* c-silicon, Fe(Si), charge 0, spin 2, about Cs symmetry, nucleus: Si with 4 Si at 2.35 to 2.36 Å, 5.94 Å from the atom with the most spin, mean of 2 alike: HSE06 hybrid DFT spin density integrated over the atom's Voronoi cell 0.018 electrons, s-projected spin magnetization within the atom's PAW sphere 0.002 electrons, net p-electron spin within the atom's projector augmented-wave sphere 0.007 electrons, atomic d spin population ρd (PAW sphere) 0.001 electrons
* orthorhombic hafnia (space group Pca21), N(O), charge 0, spin 1/2, on the O site with 3 Hf at a mean 2.10 Å, about C1 symmetry, nucleus: Hf with 6 O at 2.04 to 2.23 Å and 1 N at 2.18 Å, 2.18 Å from the atom with the most spin: DD-PBE0 on HSE06 geometries (remark: the electron may be partly the host's own) spin density integrated over the atom's Voronoi cell -0.005 electrons
* 4H-silicon carbide, W(Si), 4H polytype, charge -1, spin 3/2, on the hexagonal site of Si, about C3v symmetry, nucleus: C with 4 Si at 1.88 to 1.90 Å, 3.6 Å from the atom with the most spin, mean of 3 alike: r2SCAN on HSE06 geometries spin density integrated over the atom's Voronoi cell 0.006 electrons